Calculations on the (110) surface plane of InSnI3 [C2/m, no. 12] (12.9 Å thick layer) with r²SCAN yield an E_vac − E_VBM of 5.63 eV. Calculations on Sr5Nb4O15 [P-3m1] with PET-OMAD-S (machine-learned potential) yield a bulk modulus B of 124 GPa. With rev-vdW-DF2, we obtain for Zr5TaRu8Ga2 [P2/m, no. 10] a density of states within about 0.4 eV of the Fermi energy of 0.293 states/eV per atom. Calculations on Sr2IrBiO6 [P-1, no. 2] with GGA-PBEsol (remark: not the ground state) yield a bulk modulus B of 129 GPa.